Simulation summary

Formula & Case & Theory & Remark & Lost infrared intensity, normalised to one cell and quoted for a single line of matching height [km/mol] \\
\hline
Ge(100)-(2×1) with 0.5 ML OH and 0.5 ML H (one of each on every dimer, OH all on one side of the row) & loss peak (mostly the Ge-H stretch of GeH bonded to three Ge) in the infrared difference spectrum (after less before, reacting groups only, field normal to the surface, 20 cm-1 line width) of the step O-H* + MoO2Cl2 → O-MoO2Cl* + HCl, lateral cell size 1.3 nm² & r²SCAN+rVV10 & not checked against measurements; this method's intensities are noisy on Si and Ge, and weak ones by twofold or more; the product may have lower forms & 23 \\